Simulation summary

Formula & Space group & System & Theory & Result \\
\hline
Nb-Mo-Co compound Nb$_3$Mo$_2$Co & P4/mmm & - & LDA & DOS near E$_F$ (about ±0.4 eV) 0.939 states/eV per atom \\
BaSrMg4Ag6 & P6/mmm & +3% biaxial strain in the (10-10) plane & OFR2 & DOS near E$_F$ (about ±0.4 eV) 0.471 states/eV per atom \\
TaTi$_5$C$_3$N$_3$ & P4mm & - & MS-B86bl & DOS near E$_F$ (about ±0.4 eV) 0.318 states/eV per atom \\
yttrium magnesium boride YMgB$_4$ & P6/mmm & 1/1 superlattice & HISS & DOS near E$_F$ (about ±0.4 eV) 0.188 states/eV per atom \\
Mg-Cd-Zr-Zn compound MgCd$_3$Zr$_4$Zn$_4$ & I4mm & - & AM05 & DOS near E$_F$ (about ±0.4 eV) 0.549 states/eV per atom \\
Co-Ni-Hg compound CoNiHg$_2$ & P4/mmm & - & r2SCAN+rVV10 & DOS near E$_F$ (about ±0.4 eV) 0.571 states/eV per atom; spin polarization near the Fermi level -18.50 %; maximum spin magnetic moment on a single atom 1.923 Bohr magnetons \\
Y-Zn-Al-Ga compound Y$_6$Zn$_4$AlGa & C2/m & - & PBEsol & DOS near E$_F$ (about ±0.4 eV) 0.789 states/eV per atom \\
Al$_3$GaN$_2$PAs & Cm & - & r²SCAN & DOS near E$_F$ (about ±0.4 eV) 0.130 states/eV per atom; ω$_{max}$(Γ) of the simulation cell 564.8 1/cm; excess enthalpy over a mechanical mixture of I-42m Ga$_4$N$_2$PAs and I-42m Al$_4$N$_2$PAs -5.330 meV per atom \\
Sr-Ca-Mg-Ga compound SrCa$_3$Mg$_6$Ga$_2$ & R3m & - & r²SCAN & DOS near E$_F$ (about ±0.4 eV) 0.580 states/eV per atom \\
Co-Hf-V compound Co$_4$HfV$_3$ & Im-3m & - & TPSS & DOS near E$_F$ (about ±0.4 eV) 0.952 states/eV per atom; spin polarization near the Fermi level 71.67 %; maximum spin magnetic moment on a single atom 1.190 Bohr magnetons \\
In$_5$B$_2$Sb$_3$As$_4$ & R3m & - & rVV10 & DOS near E$_F$ (about ±0.4 eV) 0.120 states/eV per atom \\
Nb-Cu-Al compound Nb$_4$CuAl & I422 & - & AM05 & DOS near E$_F$ (about ±0.4 eV) 0.913 states/eV per atom \\